{"formula": "calcium gallate (CaGa2O4)", "sg": "Ama2, #40", "xc": "r2SCAN", "gallium 4s occupation number per atom": 0.5, "VBM-referenced center of mass of the occupied Ga 4s partial DOS [eV]": -5.31, "gallium 4p occupation number per atom": 0.8, "VBM-referenced center of mass of the occupied Ga 4p partial DOS [eV]": -3.08, "oxygen 2p occupation number per atom": 5.1, "VBM-referenced center of mass of the occupied O 2p partial DOS [eV]": -2.01}